Calculated properties

CdI2-type SiS2, +6.75% shear strain between [0001] and [11-20] by DFT (PBEsol) → theoretical lowest direct bandgap 1.841 eV
BaAl2ZrO6 (R32) by HSE06 hybrid DFT → theoretical lowest direct bandgap 4.657 eV, directionally averaged hole effective mass (harmonic mean) 0.990 m0
ScBiS3 (R3c) by SCAN+rVV10 → theoretical lowest direct bandgap 1.878 eV
FeSeO (P21/c), +2.4% biaxial strain in the (100) plane, other dimensions held by HSE06 hybrid DFT (remark: doubtful: the k-points may have missed a band edge, or a crossing of bands) → theoretical lowest direct bandgap 3.078 eV
ordered MgSb0.5As1.5 (Cmc21), at 1 GPa by M08-HX → theoretical lowest direct bandgap 3.581 eV
LaSc3As4Se4 (Pm), +1.5% biaxial strain in the (010) plane by HSE06 hybrid DFT → theoretical lowest direct bandgap 1.008 eV, E(ε) − E(0) 3.636 meV/atom, average in-plane stress (σxx + σyy)/2 (tensile > 0) 1.988 GPa
SrPtCl6 (R-3m) by DFT (PBEsol) → theoretical lowest direct bandgap 1.432 eV
scheelite-type LuVO4 (I41/a), +1.5% shear strain between [001] and [100] by HSE06 hybrid DFT → theoretical lowest direct bandgap 4.136 eV; vs expt.: unstrained LuVO4 (I41/amd): band gap 3.8 eV (single crystal)
C5H4Cl2OS2 (C2/c) by optB86b-vdW → theoretical lowest direct bandgap 2.935 eV
KNaSrCaI6 (R3), +2% uniaxial strain along [11-20] by r2SCAN meta-GGA → theoretical lowest direct bandgap 4.640 eV
BaPbAg2Te2F2 (P4mm) by HSE06 hybrid DFT → theoretical lowest direct bandgap 1.885 eV
Ca4Bi4O8IBr3 (Cm) by SCAN0 → theoretical lowest direct bandgap 5.360 eV